Li2NbO6Ta (R3), molybdenum substituting for tantalum (MoTa), substitution level 1/4
functional: DFT-PBEsol
net magnetic moment of the simulation cell (spin only): 0.998 μB

CaZn2AsBi (P3m1), neutral Bi interstitial, 30-atom cell, from the pure elements
functional: PET-MAD-S 1.6 (machine-learned potential)
defect formation enthalpy ΔHf: 3.0 eV